DFT results

crystal  case  theory  remark  result
InGaZnO4 quenched into the amorphous state at 270 K ps⁻¹  Zn atom (bonded to 3 O; to 4 O without the defect; 1.67 Å from the defect) at an O vacancy (charge 0; the missing O was bonded to 1 Ga and 2 Zn; nearest metals Ga at 1.5 Å, Zn at 1.7 Å, Zn at 1.9 Å, Ga at 2.7 Å and Ga at 2.7 Å)  r2SCAN  not checked against measurements; a learned potential made the glass; includes a lasting rearrangement of the glass; with the core hole its sign may differ  initial-state ΔBE(Zn 1s) vs. the Zn mean in the defect-free film 0.34 eV; initial-state zinc 1s core-electron binding energy minus that of the same atom without the defect 0.86 eV
amorphous In-Ga-Zn oxide (In:Ga:Zn = 1:1:4)  Zn atom (neighbours O at 1.96, 1.96, 1.97 and 2.03 Å; nearest metal Zn at 2.87 Å), defect-free, quenched sample 3  r2SCAN  not checked against measurements; a learned potential made the glass  initial-state ΔBE(Zn 1s) vs. the Zn mean in the defect-free film -0.05 eV
a-In–Ga–Zn–O with cation ratio In:Ga:Zn = 4:2:3  Zn atom (bonded to 5 O; 2.57 Å from the defect) at an O vacancy holding two H (charge +2; as one H on metal and a hydroxyl; the missing O was bonded to 2 In and 2 Ga; nearest metals Ga at 1.8 Å, Ga at 2.2 Å, In at 2.4 Å, In at 2.5 Å and Zn at 3.5 Å)  r2SCAN  not checked against measurements; a learned potential made the glass; without the cell's charged background, about 0.2 eV higher per unit of positive charge; with the core hole its sign may differ  initial-state ΔBE(Zn 1s) vs. the Zn mean in the defect-free film 0.11 eV; initial-state zinc 1s core-electron binding energy minus that of the same atom without the defect 0.32 eV
a-In-Zn-O (cation ratio In:Zn = 1:1)  Zn atom (bonded to 4 O; 3.67 Å from the defect) at an O vacancy (charge 0; the missing O was bonded to 2 In and 1 Zn; nearest metals Zn at 1.7 Å, In at 1.7 Å, In at 2.1 Å, In at 3.2 Å and In at 3.4 Å)  r2SCAN  not checked against measurements; a learned potential made the glass; with the core hole its sign may differ  initial-state ΔBE(Zn 1s) vs. the Zn mean in the defect-free film -0.06 eV; initial-state zinc 1s core-electron binding energy minus that of the same atom without the defect 0.08 eV
a-In-Zn-O (cation ratio In:Zn = 1:3)  Zn atom (bonded to 4 O; 3.19 Å from the defect) at interstitial H (charge -1; as H on metal; nearest metals Zn at 1.7 Å, Zn at 1.7 Å, Zn at 2.6 Å, In at 3.0 Å and Zn at 3.1 Å)  r2SCAN  not checked against measurements; a learned potential made the glass; usually not the lowest form at this charge; includes a lasting rearrangement of the glass; without the cell's charged background, about 0.2 eV higher per unit of positive charge; with the core hole its sign may differ  initial-state ΔBE(Zn 1s) vs. the Zn mean in the defect-free film -0.14 eV; initial-state zinc 1s core-electron binding energy minus that of the same atom without the defect 0.02 eV